DFT results

crystal  space group  functional  specific surface energy [J m⁻²]
tetragonal CaTiN$_2$(112) surface  I$\bar{4}$2d, no. 122  r2SCAN  1.8
orthorhombic Pt$_3$Zn$_2$Ga(011) surface  Pmmm, no. 47  r2SCAN+rVV10  1.5